{"compound": "monoclinic UFeGe", "space_group": "P21/m", "method": "r2SCAN", "remark": "the magnetic order is undecided", "largest local moment [Bohr magnetons]": 2.29, "magnetization [T]": 0.00, "abs((N_↑ − N_↓)/(N_↑ + N_↓)) at EF [%]": 0.00}
{"compound": "PtBiSb", "space_group": "P2_13", "method": "PBEsol", "shear modulus G [GPa]": 43, "Young modulus [GPa]": 113}